Simulation summary

Formula, Space group, System, Method, Remark, Result
(11-20) ordered YP0.8Sb0.2 surface, R-3m, 8.0 Å thin film, HSE, doubtful, calculated smallest direct gap 0.724 eV
BaCaLaNbO6, Cm, -, revM11, -, calculated band gap 10.76 eV
PdCrO4, I4_1md, -, GGA-PBEsol, -, formation energy -1.19 eV per atom
Mg2ZnO3, Ama2, -, LDA, -, calculated band gap 1.97 eV
Mg2Rh5ZnB2, P4/mbm, "Cd substitutional on Mg (CdMg), 1 of 8 replaced", r2SCAN+SOC, -, density of states within about 0.4 eV of the Fermi level 0.319 states/eV per atom
Cu2Ag2TiTe4, C2, -, GAM, -, onset of strong absorption (10 per μm) 1.429 eV; reflectance at 589 nm 40.01 %; refractive index at 589 nm 3.300; extinction coefficient at 589 nm 1.874; refractive index at 193 nm 1.623; extinction coefficient at 193 nm 1.975
CaPd2P2, P2/m, "neutral P on the Pd site (PPd) (site 2 of 2), supercell size: 30 atoms", GGA-PBEsol, -, density of states within about 0.4 eV of the Fermi level 0.356 states/eV per atom
(110) GaGe2Sb surface, I-42d, 8.4 Å thin film, GGA-PBEsol, -, work function 4.42 eV
SrYCuS3, Cmcm, "neutral Y vacancy, 36-atom cell", HSE, -, calculated widest gap near the Fermi level 2.153 eV; calculated gap between filled and empty levels 0.000 eV
(11-20) Ru2RhCoAl4 surface, R3m, 6.2 Å thin film, r2SCAN-L, -, work function 4.64 eV
(010) Ti3Se4 surface, C2/m, 5.2 Å thin film, HSE, doubtful, calculated smallest direct gap 0.338 eV
PtS2, R-3m, -, TASK, -, hole mass (harmonic mean over directions) 1.133 m_e